Formula; Space group; lab value; Theory; κl,avg (300 K) [W/mK]; Mean phonon thermal conductivity κph at 300 K, excluding phonon-isotope scattering [W/mK]
beryllium oxide; No. 216; BeO (P63mc): thermal conductivity = 2.1 W/(cm K), or 210 W/(m K) (ceramic, 98% BeO); r²SCAN; 425.4; 437.5